Simulation summary

## Sn2InCu6Pd6 (C2/m)
r2SCAN results
D_calc: 10.29 g/cc
mean distance to the closest neighbouring atom: 2.628 Å
a: 8.389 Å
length of lattice vector b: 11.96 Å
c lattice constant: 5.976 Å
angle between the a and c axes of the conventional cell: 132.4 °